DFT results

At the DFT (LDA) level, trigonal ordered PtS₀.₅TeSe₀.₅ (P3m1) (remark: doubtful: it includes the strain energy of another functional's geometry) shows an energy of mixing from Pt2SSe3 and Pt2STe3 in the P3m1 structure of -4.456 meV/atom.